First-principles data

Al4GaNP4 (Imm2) by GGA-PBEsol => directional harmonic mean hole mass ⟨1/m_h*⟩⁻¹ 0.437 mₑ, Ga5NP4–Al5NP4 mixing energy (Imm2 endmembers as reference) 26.50 meV atom⁻¹
monoclinic Al4AsInPSb3 (Cm, #8) by GGA-PBEsol => directional harmonic mean hole mass ⟨1/m_h*⟩⁻¹ 0.292 mₑ, InAl4AsSb4–InAl4AsP4 mixing energy (Imm2 endmembers as reference) 27.92 meV atom⁻¹
tetragonal Cu4LaO4S2Sb3Se2 (I4mm, #107) by GGA-PBEsol (remark: doubtful: the gap is so narrow that the bands may be inverted) => directional harmonic mean hole mass ⟨1/m_h*⟩⁻¹ 0.563 mₑ
monoclinic SSc2SeTe (Cm, #8) by LDA (remark: doubtful: the gap is so narrow that the bands may be inverted) => directional harmonic mean hole mass ⟨1/m_h*⟩⁻¹ 0.424 mₑ
MgMn2O8 (P-3m1) by rVV10 (remark: doubtful) => directional harmonic mean hole mass ⟨1/m_h*⟩⁻¹ 2.520 mₑ
monoclinic BaO3Pd (C2/m, #12) by r2SCAN+rVV10 (remark: doubtful) => directional harmonic mean hole mass ⟨1/m_h*⟩⁻¹ 2.409 mₑ
rhombohedral PtSe6Sn2 (R-3, #148), two-dimensional crystal, 2-layer by rev-vdW-DF2 (remark: doubtful: two programs disagree under rev-vdW-DF2) => directional harmonic mean hole mass ⟨1/m_h*⟩⁻¹ 2.279 mₑ
YBi3C6N12 (R3) by r²SCAN (remark: doubtful) => directional harmonic mean hole mass ⟨1/m_h*⟩⁻¹ 1.859 mₑ
tetragonal As2Ga4NSb (I-42m, #121) by r²SCAN => directional harmonic mean hole mass ⟨1/m_h*⟩⁻¹ 0.153 mₑ
monoclinic F8LuSrY (C2, #5) by GGA-PBEsol (remark: doubtful) => directional harmonic mean hole mass ⟨1/m_h*⟩⁻¹ 4.498 mₑ
Al2AsSb (Fdd2) by HSE => directional harmonic mean hole mass ⟨1/m_h*⟩⁻¹ 0.279 mₑ
triclinic HfSe8Ti3 (P1, #1) by r²SCAN => directional harmonic mean hole mass ⟨1/m_h*⟩⁻¹ 0.305 mₑ, HfSe2–TiSe2 mixing energy (Pca21 endmembers as reference) 8.247 meV atom⁻¹